DFT results

GaMgSbTe (Pmm2) / r2SCAN+rVV10 (remark: the crystal is unstable) / energy change ΔE on separating out solid tellurium 1.36 eV per Te atom